Calculated properties

[r2SCAN] BaO6OsTe [P312], neutral V_O, 27-atom simulation cell: average outward relaxation of the first-neighbor shell around the defect = -0.089 Å, largest host-atom relaxation distance = 0.359 Å
[HSE06] GaAlBP3 [P3m1], neutral Al-on-B antisite, 54-atom cell: average outward relaxation of the first-neighbor shell around the defect = 0.260 Å, largest host-atom relaxation distance = 0.289 Å